Simulation summary

r2SCAN run on LaMgB₁₂ (#123) (remark: metallic, and in good metals electrons carry most of the heat) finished: bulk over shear modulus = 2.75, longitudinal sound speed = 8.46 km/s, transverse sound speed = 4.18 km/s, mean sound speed = 4.70 km/s, Debye temperature = 648 K, minimum lattice thermal conductivity = 2.0 W/(m K)
r2SCAN+rVV10 run on ordered BaSb₀.₅As₀.₅ (#8) finished: mean Bader basin volume (Ba) = 29.8 Å³, mean Bader basin volume (Sb) = 44.9 Å³, mean Bader basin volume (As) = 40.9 Å³
r2SCAN run on Sc₄NiCu₂Al (#166) finished: mean Bader charge (Sc) = 1.45 e, mean Bader charge (Ni) = -1.89 e, mean Bader charge (Cu) = -1.41 e, mean Bader charge (Al) = -1.07 e
r2SCAN run on Ta₂Ni₂Au (#127) finished: volume = 14.7 Å³ per atom
r2SCAN shifted to the HSE06 gap run on TiP₄O₁₂ (#15) finished: refractive index at 589 nm (along b) = 1.70, refractive index at 589 nm (at 46° from c) = 1.72, refractive index at 589 nm (at 16° from a) = 1.81
r2SCAN run on Zr₂Ag₃ (#129) finished: resistivity times mean free path along worst axis = 56.3 ×10⁻¹⁶ Ω m²
r2SCAN+rVV10 run on KUH2Cl8 (P-1) finished: theoretical least direct gap = 1.63 eV, theoretical band gap with spin-orbit coupling = 1.37 eV
r2SCAN+rVV10 run on CsPbVS4 (P21/m) finished: electron mass (along a) = 2.2 m_e, electron mass (along b) = 2.8 m_e
r2SCAN run on YMg₂Au₄Sn (#166) finished: colour CIELAB (L*) = 84, colour CIELAB (a*) = 0.00, colour CIELAB (b*) = -2, colour CIELAB (C*) = 2
r2SCAN run on Zr₂CoPdZn (#11) finished: mean Bader charge (Zr) = 1.49 e, mean Bader charge (Co) = -1.23 e, mean Bader charge (Pd) = -1.56 e, mean Bader charge (Zn) = -0.19 e
r2SCAN+U run on Li₂TiV₃O₈ (#166) finished: absorption of a small sphere in water (400 to 700 nm) = 3.9 μm²/μm³, absorption of a small sphere in water (700 to 1350 nm) = 6.7 μm²/μm³
r2SCAN run on La2PdPtAu (P21/m) finished: interband ε2 (3 eV) = 12, interband ε2 (5 eV) = 8.0